| formula | space group | functional | Bader volume averaged over Cr sites [Å^3] | Bader volume averaged over Al sites [Å^3] | Bader volume averaged over B sites [Å^3] |
|---|---|---|---|---|---|
| Cr2AlB2 | P4/mbm, tetragonal | DFT (r2SCAN) | 10.0 | 4.3 | 10.5 |